Calculated properties

Crystal, Space group, Case, Theory, Remark, Electron affinity (EA) [eV], experiment
boron nitride, "P-6m2, #187", "two-dimensional (2D) nanosheet, 4 layers", PBEsol, doubtful, 1.8, "BN (cubic, F-43m): electron affinity = -0.3 eV"